Computed values

compound  symmetry  method  per-atom electron population of the occupied Cu(3d) states  centre of gravity of the occupied Cu 3d states with respect to the Fermi energy [eV]
CuNiScZr  F-43m  r²SCAN  9.6  -3.57